DFT results

Hf$_2$CGe [R3m]
functional: MACE-MPA-0 (machine-learned potential)
elastic stiffness constant C$_{44}$: 85.13 GPa
isotropic Poisson ratio (VRH): 0.289
speed of sound (longitudinal, polycrystalline): 4.776 km s⁻¹
shear sound speed (polycrystalline): 2.603 km s⁻¹
Debye characteristic temperature from elastic data: 343.1 K